DFT results

We ran HSE on an Y_{Ca} center in Ca2AgCu3Sn4 (C222) (site fraction 1/6) and found that its energy of substitution is -0.47 eV.
When an As_{Ru} center in CsCl-type TiRu (site fraction 1/16) is calculated with HSE, the energy of substitution is 2.42 eV.